Computed values

According to r2SCAN, Ba4Au3Sn in Pmm2, no. 25 has a states at Fermi level with spin-orbit coupling of 0.67 per eV per atom. According to r2SCAN, Sc6SbAs3S2 in C2/m, no. 12 has a states at Fermi level with spin-orbit coupling of 0.31 per eV per atom. At the r2SCAN level, NbIr4Al3 in P4/mmm shows a states at Fermi level with spin-orbit coupling of 0.22 per eV per atom and a cohesive energy with spin-orbit coupling of 6.29 eV/atom. At the r2SCAN level, V5Sn in Cmmm, no. 65 shows a states at Fermi level with spin-orbit coupling of 0.92 per eV per atom. At the r2SCAN level, A15 Nb3Bi shows a states at Fermi level with spin-orbit coupling of 0.30 per eV per atom. According to r2SCAN+rVV10, Ca2SnBi5 in Cmmm, no. 65 has a states at Fermi level with spin-orbit coupling of 0.58 per eV per atom. At the r2SCAN level, ScZr2Sn in Cmcm shows a states at Fermi level with spin-orbit coupling of 0.43 per eV per atom. At the r2SCAN level, Mg3HfPt2 in Pmc21, no. 26 shows a states at Fermi level with spin-orbit coupling of 0.46 per eV per atom and a cohesive energy with spin-orbit coupling of 4.33 eV/atom. According to r2SCAN+rVV10, La3Bi2Te in P-3m1, no. 164 has a states at Fermi level with spin-orbit coupling of 0.37 per eV per atom. According to r2SCAN, Ba2Pt4SnSb3 in P-4m2, no. 115 has a states at Fermi level with spin-orbit coupling of 0.46 per eV per atom. According to r2SCAN, YZrAu4Zn2 in P4/mmm has a states at Fermi level with spin-orbit coupling of 0.47 per eV per atom. According to r2SCAN, LaAuH in P4/nmm has a states at Fermi level with spin-orbit coupling of 0.49 per eV per atom.